First-principles data

monoclinic ZrO2, oxygen-site chlorine adjacent to oxygen-site fluorine (Cl_O–F_O), charge +2, on the O site with 3 Zr at 2.05 to 2.16 Å, atom: Cl with 5 Zr at 2.44 to 3.29 Å, 8 O at 2.64 to 3.03 Å and 1 F at 2.71 Å, part of the defect by PBEsol ΔSCF on r²SCAN geometries (remark: such values missed their lab check, which had only other elements) → Cl 2p BE shift referenced to the chlorine-on-oxygen defect with charge +1 0.18 eV
alpha-Al2O3, oxygen-site chlorine adjacent to hydrogen at an interstitial site (Cl_O–H_i), charge 0, atom: Cl with 4 Al at 2.14 to 2.38 Å and 7 O at 2.64 to 2.76 Å, part of the defect by HSE06 ΔSCF on r²SCAN geometries (remark: such values missed their lab check, which had only other elements) → Cl 2p BE shift referenced to the chlorine-on-oxygen defect with charge +1 -0.55 eV